We ran r2SCAN+rVV10 on Cr adatom on free-standing O-doped 1H-MoTe2 monolayer (one upper-face Te replaced by O) (binding site reached from above the sheet) (remark: this method missed its lab check) and found that its height above the mid-plane of the sheet is 2.86 Å.
We ran r2SCAN+rVV10 on one Y atom on free-standing monolayer GaS with one S vacancy in the upper face (where it lands from below) (remark: this method missed its lab check) and found that its height above the mid-plane of the sheet is -3.59 Å.
We ran r2SCAN+rVV10 on Zn single atom on defective free-standing 1H-MoSe2 monolayer with a four-atom vacancy (1 Mo + 3 neighbouring Se) cut from the upper side (adsorbed state for incidence from below) (remark: this method missed its lab check) and found that its height above the mid-plane of the sheet is -1.04 Å.
We ran r2SCAN+rVV10 on one Mo atom on suspended single-layer 1H-WSe2 containing one W vacancy (transition state for permeation through the layer) and found that its height above the mid-plane of the sheet is 2.22 Å, its Bader partial charge of molybdenum is 0.99 e, its Mo magnetic moment (Hirshfeld) is 2.45 Bohr magnetons, its spin moment of the whole cell (N↑ − N↓) is 0 Bohr magnetons, its minimum Mo–Se distance is 2.37 Å and its deformation energy of the sheet is 1.01 eV.
We ran r2SCAN+rVV10 on isolated Co atom on free-standing monolayer octahedral (1T) PtSe2 with one Pt site vacant (binding site reached from above the sheet) (remark: this method missed its lab check) and found that its height above the mid-plane of the sheet is 2.46 Å.
We ran r2SCAN+rVV10 on single Ga atom on a freestanding h-BN sheet, one layer thick, with one N atom removed (adsorbed state for incidence from below) (remark: this method missed its lab check) and found that its height above the mid-plane of the sheet is -1.87 Å.
We ran rev-vdW-DF2 on isolated Ir atom on defective free-standing ML 1H-NbS2 (one V_S, upper S sublayer) (transition state for permeation through the layer) and found that its height above the mid-plane of the sheet is -0.67 Å, its Bader partial charge of iridium is -0.22 e, its Ir magnetic moment (Hirshfeld) is 0.00 Bohr magnetons, its spin moment of the whole cell (N↑ − N↓) is 0 Bohr magnetons, its minimum Ir–S distance is 2.29 Å and its minimum Ir–Nb distance is 2.63 Å.
When isolated Ta atom on substrate-free 1H-WSe2 single layer with a same-side Se vacancy pair on nearest-neighbour sites of the upper face (adsorbed state for incidence from below) is calculated with r2SCAN+rVV10 (remark: this method missed its lab check), the height above the mid-plane of the sheet is -3.21 Å.
We ran rev-vdW-DF2 on one K atom on free-standing monolayer 1H-NbS2 with one S vacancy in the upper face (where it lands from below) (remark: the same calculation in r2SCAN+rVV10 missed its lab check) and found that its height above the mid-plane of the sheet is -3.77 Å.
We ran r2SCAN+rVV10 on one V atom on free-standing monolayer h-BN with a 21.8° tilt boundary of pentagons and heptagons, with B-B bonds (where it lands from above) (remark: this method missed its lab check) and found that its height above the mid-plane of the sheet is 1.95 Å.
We ran r2SCAN+rVV10 on one Na atom on free-standing monolayer h-BN with a 21.8° tilt boundary of pentagons and heptagons, with B-B bonds (at the transition state for passing through) and found that its height above the mid-plane of the sheet is -0.02 Å, its Bader partial charge of sodium is 0.83 e, its Na magnetic moment (Hirshfeld) is 0.07 Bohr magnetons, its spin moment of the whole cell (N↑ − N↓) is 1 Bohr magnetons, its minimum Na–N distance is 1.98 Å and its minimum Na–B distance is 2.10 Å.
We ran r2SCAN+rVV10 on Al single atom on defective free-standing 1H-MoS2 monolayer with a four-atom vacancy (1 Mo + 3 neighbouring S) cut from the upper side (transition state for permeation through the layer) (remark: the top is a crossing of two electronic states) and found that its height above the mid-plane of the sheet is -1.03 Å, its Bader partial charge of aluminum is 1.87 e, its Al magnetic moment (Hirshfeld) is 0.02 Bohr magnetons, its spin moment of the whole cell (N↑ − N↓) is 1 Bohr magnetons, its minimum Al–S distance is 2.27 Å and its minimum Al–Mo distance is 2.69 Å.
We ran r2SCAN+rVV10 on one Cu atom on free-standing monolayer 1H-WS2 with O in place of one S of the upper face (at the transition state for passing through) and found that its height above the mid-plane of the sheet is -0.09 Å, its Bader partial charge of copper is 0.25 e, its Cu magnetic moment (Hirshfeld) is 0.06 Bohr magnetons, its spin moment of the whole cell (N↑ − N↓) is 1 Bohr magnetons, its minimum Cu–S distance is 2.19 Å and its minimum Cu–W distance is 2.34 Å.
We ran r2SCAN+rVV10 on Fe single atom + V_S(top) in free-standing 1T-HfS2 monolayer (adsorbed state for incidence from below) (remark: this method missed its lab check) and found that its height above the mid-plane of the sheet is -1.53 Å.
We ran r2SCAN+rVV10 on isolated Ta atom on defective free-standing ML 1H-MoSe2 (one V_Se, upper Se sublayer) (adsorbed state for incidence from below) (remark: this method missed its lab check) and found that its height above the mid-plane of the sheet is -3.53 Å.
When one V atom on a substrate-free 1T-PtSe2 single layer with an isolated Se vacancy in the upper atomic plane of Se (transition state for permeation through the layer) is calculated with r2SCAN+rVV10, the height above the mid-plane of the sheet is -1.85 Å, the Bader partial charge of vanadium is 1.20 e, the minimum V–Se distance is 2.32 Å, the minimum V–Pt distance is 2.77 Å and the deformation energy of the sheet is 1.23 eV.
When one Sb atom on free-standing monolayer 1T-HfSe2 with one Se vacancy in the upper face (at the transition state for passing through) is calculated with r2SCAN+rVV10, the height above the mid-plane of the sheet is -0.90 Å, the Bader partial charge of antimony is -0.38 e, the minimum Sb–Se distance is 2.68 Å, the minimum Sb–Hf distance is 2.72 Å and the deformation energy of the sheet is 4.20 eV.
We ran r2SCAN+rVV10 on isolated Ti atom on substrate-free 1H-MoS2 single layer with a same-side S vacancy pair on nearest-neighbour sites of the upper face (adsorbed state for incidence from below) (remark: this method missed its lab check) and found that its height above the mid-plane of the sheet is -3.05 Å.
We ran r2SCAN+rVV10 on one F atom on free-standing monolayer 1H-MoS2 with O in place of one S of the upper face (where it lands from below) and found that its height above the sheet's mid-plane is -3.24 Å, its AIM atomic charge q(F) is -0.53 e, its magnetic moment in the PAW sphere of F is 0.26 μB, its shortest guest–sheet F–S distance is 1.83 Å, its largest sheet-atom displacement is 0.03 Å and its magnetic moment from the integrated net spin density is 1 Bohr magnetons.
When one Rh atom on free-standing monolayer 1T-HfSe2 with one Se vacancy in the upper face (where it lands from above) is calculated with r2SCAN+rVV10 (remark: this method missed its lab check), the height above the mid-plane of the sheet is 1.54 Å.
When isolated Sb atom on defective free-standing ML 1H-WS2 (one V_S, upper S sublayer) (adsorbed state for incidence from below) is calculated with r2SCAN+rVV10 (remark: this method missed its lab check), the height above the mid-plane of the sheet is -4.72 Å.
When one Co atom on free-standing monolayer 1T-PtS2 with one S vacancy in the upper face (where it lands from below) is calculated with r2SCAN+rVV10 (remark: this method missed its lab check), the height above the mid-plane of the sheet is -2.21 Å.
We ran r2SCAN+rVV10 on Au adatom on free-standing O-doped 1H-WSe2 monolayer (one upper-face Se replaced by O) (binding site reached from above the sheet) (remark: this method missed its lab check) and found that its height above the mid-plane of the sheet is 3.66 Å.
We ran r2SCAN+rVV10 on isolated Sn atom on substrate-free 1H-WSe2 single layer with a same-side Se vacancy pair on nearest-neighbour sites of the upper face (transition state for permeation through the layer) and found that its height above the mid-plane of the sheet is -1.68 Å, its Bader partial charge of tin is 0.76 e, its Sn magnetic moment (Hirshfeld) is 0.00 Bohr magnetons, its spin moment of the whole cell (N↑ − N↓) is 0 Bohr magnetons, its minimum Sn–Se distance is 2.40 Å and its minimum Sn–W distance is 2.59 Å.
When isolated Bi atom on substrate-free 1H-WS2 single layer with a same-side S vacancy pair on nearest-neighbour sites of the upper face (transition state for permeation through the layer) is calculated with r2SCAN+rVV10, the height above the mid-plane of the sheet is -0.62 Å, the Bader partial charge of bismuth is 0.64 e, the Bi magnetic moment (Hirshfeld) is 0.07 Bohr magnetons, the spin moment of the whole cell (N↑ − N↓) is 1 Bohr magnetons, the minimum Bi–S distance is 2.45 Å and the minimum Bi–W distance is 2.60 Å.
We ran r2SCAN+rVV10 on lone gold atom on a free-standing one-layer GaSe membrane with one missing Se atom in the top face (transition state for permeation through the layer) (remark: the highest hop lies on one face, not in the crossing) and found that its height above the mid-plane of the sheet is -3.68 Å, its Bader partial charge of gold is 0.06 e, its Au magnetic moment (Hirshfeld) is 0.01 Bohr magnetons, its spin moment of the whole cell (N↑ − N↓) is 1 Bohr magnetons, its minimum Au–Se distance is 2.45 Å and its minimum Au–Ga distance is 2.67 Å.
We ran r2SCAN+rVV10 on isolated Fe atom on defective free-standing ML 1H-WS2 (one V_S, upper S sublayer) (transition state for permeation through the layer) and found that its height above the mid-plane of the sheet is -0.26 Å, its Bader partial charge of iron is 0.38 e, its Fe magnetic moment (Hirshfeld) is 1.67 Bohr magnetons, its spin moment of the whole cell (N↑ − N↓) is 2 Bohr magnetons, its minimum Fe–W distance is 2.20 Å and its minimum Fe–S distance is 2.25 Å.
We ran r2SCAN+rVV10 on one Ta atom on free-standing monolayer 1T-HfS2 with one S vacancy in the upper face (where it lands from below) (remark: this method missed its lab check) and found that its height above the mid-plane of the sheet is -2.00 Å.
We ran r2SCAN+rVV10 on Zn adatom on a free-standing h-BN monolayer with a 21.8° 5-7 grain boundary with B-B bonds (binding site reached from above the sheet) (remark: this method missed its lab check) and found that its height above the mid-plane of the sheet is 2.78 Å.
We ran r2SCAN+rVV10 on Mo single atom + V_Se(top) in free-standing 1T-HfSe2 monolayer (transition state for permeation through the layer) and found that its height above the mid-plane of the sheet is 0.09 Å, its Bader partial charge of molybdenum is 0.05 e, its Mo magnetic moment (Hirshfeld) is 0.44 Bohr magnetons, its spin moment of the whole cell (N↑ − N↓) is 0 Bohr magnetons, its minimum Mo–Hf distance is 2.50 Å and its minimum Mo–Se distance is 2.58 Å.
When one Ga atom on free-standing monolayer 1T-SnS2 with one S vacancy in the upper face (where it lands from below) is calculated with r2SCAN+rVV10 (remark: this method missed its lab check), the height above the mid-plane of the sheet is -3.42 Å.
When one Au atom on free-standing monolayer 1T-SnS2 with one S vacancy in the upper face (at the transition state for passing through) is calculated with r2SCAN+rVV10, the height above the mid-plane of the sheet is 0.37 Å, the Bader partial charge of gold is -0.45 e, the Au magnetic moment (Hirshfeld) is 0.15 Bohr magnetons, the spin moment of the whole cell (N↑ − N↓) is 1 Bohr magnetons, the minimum Au–Sn distance is 2.50 Å and the deformation energy of the sheet is 1.48 eV.